HfTa₂Nb₂ [R-3m], (0001) facet, 9.5 Å film
functional: PET-MAD-S 1.6 (machine-learned potential)
E_surf: 2.8 J/m^2

Hf₂Ti₄In₃ [C2/m], (100) facet, 13.8 Å film
functional: vdW-DF-cx
remark: doubtful: it includes the strain energy of another functional's geometry
E_surf: 2.0 J/m^2

Pt₄Pd₅Zn [Pmmm], (110) facet, 4.5 Å film
functional: r²SCAN
E_surf: 1.6 J/m^2

KTlCu₂Cl₄ [I222], (010) facet, 18.4 Å film
functional: SCAN+rVV10
remark: doubtful: it includes the strain energy of another functional's geometry
E_surf: 0.3 J/m^2

Cs₄PtO₄ [C2/m], (010) facet, 13.2 Å film
functional: LDA
remark: doubtful: it includes the strain energy of another functional's geometry
E_surf: 0.6 J/m^2

Zr2CoGa3 [P63/mmc], (10-10) surface, 4.5 Å film
functional: MACE-MPA-0 (machine-learned potential)
E_surf: 1.5 J/m^2

ordered CdS₀.₂Te₀.₈ [Cm], (010) facet, 4.5 Å film
functional: LDA
remark: doubtful: it includes the strain energy of another functional's geometry
E_surf: 0.4 J/m^2

Ni₂Al₅ [C2/c], (001) facet, 9.9 Å film
functional: PBEsol
E_surf: 1.8 J/m^2

VNi₆Ge₆ [P6/mmm], (10-11) facet, 7.5 Å film
functional: PBEsol
E_surf: 1.5 J/m^2

KTlI₂ [R-3m], (11-20) facet, 9.8 Å film
functional: PBEsol
E_surf: 0.2 J/m^2

MgNiSn₂ [Cmmm], (100) facet, 4.6 Å film
functional: HSE12s
remark: doubtful: it includes the strain energy of another functional's geometry
E_surf: 0.8 J/m^2

Ti₂VSi₂Ge [Cmmm], (010) facet, 10.7 Å film
functional: optB88-vdW
remark: doubtful: it includes the strain energy of another functional's geometry
E_surf: 1.2 J/m^2

Ge₅Si₄C [R3m], (11-20) facet, 5.7 Å film
functional: PET-OMat-S (machine-learned potential)
E_surf: 0.7 J/m^2

KAs₂ [C2/m], (110) facet, 13.7 Å film
functional: vdW-DF-cx
remark: doubtful: it includes the strain energy of another functional's geometry
E_surf: 0.6 J/m^2

Rb2PdI6 [I4/m], (101) surface, 19.0 Å film
functional: PBEsol
E_surf: 0.1 J/m^2

TaMn₂Co₃ [Cmmm], (010) facet, 12.3 Å film
functional: r²SCAN
E_surf: 2.8 J/m^2

K2CdSnS4 [C2], (100) surface, 17.7 Å film
functional: r²SCAN
E_surf: 0.3 J/m^2

LiAg₃Ru₂O₆ [C2/m], (010) facet, 4.4 Å film
functional: r²SCAN
E_surf: 1.5 J/m^2

Sr₂Si [Pnma], (110) facet, 4.3 Å film
functional: PET-OMAD-S (machine-learned potential)
E_surf: 0.5 J/m^2

YScAgCu [P4mm], (110) facet, 4.8 Å film
functional: PET-OMat-S (machine-learned potential)
E_surf: 0.9 J/m^2

Ba2Ga3Si [P-6m2], (11-20) surface, 8.6 Å film
functional: PBEsol
E_surf: 0.8 J/m^2

Au₃Cu₇ [C2/m], (100) facet, 19.9 Å film
functional: PET-OMat-S (machine-learned potential)
E_surf: 1.3 J/m^2

La₄ZnAl₂ [R-3m], (10-11) facet, 8.9 Å film
functional: PBEsol
E_surf: 1.0 J/m^2

YVGe [P4/nmm], (100) facet, 3.9 Å film
functional: LDA
remark: doubtful: it includes the strain energy of another functional's geometry
E_surf: 1.9 J/m^2

Ta4W5Mo [P4/mmm], (110) surface, 9.0 Å film
functional: PET-MAD-S 1.6 (machine-learned potential)
E_surf: 3.1 J/m^2

ScAl₂Si₂ [P-3m1], (0001) facet, 18.5 Å film
functional: HSE12
remark: doubtful: it includes the strain energy of another functional's geometry
E_surf: 1.0 J/m^2

Ta₃WMo₂ [Cmmm], (100) facet, 11.5 Å film
functional: PET-OMAD-S (machine-learned potential)
E_surf: 2.8 J/m^2

CaLa₂Zn [Immm], (001) facet, 18.4 Å film
functional: LDA
remark: doubtful: it includes the strain energy of another functional's geometry
E_surf: 1.2 J/m^2

Hf6GaBi2 [P-62m], (10-10) surface, 6.6 Å film
functional: r2SCAN+SOC
remark: doubtful: it includes the strain energy of another functional's geometry
E_surf: 1.4 J/m^2

Ca₂Pd₂Au₃ [C2/m], (001) facet, 19.2 Å film
functional: OFR2
remark: doubtful: it includes the strain energy of another functional's geometry
E_surf: 1.2 J/m^2

Nb₆Mo₅Mn [Immm], (001) facet, 13.4 Å film
functional: HISS
remark: doubtful: it includes the strain energy of another functional's geometry
E_surf: 3.0 J/m^2

Pt₂B [Fddd], (010) facet, 10.7 Å film
functional: HSE06
remark: doubtful: it includes the strain energy of another functional's geometry
E_surf: 1.5 J/m^2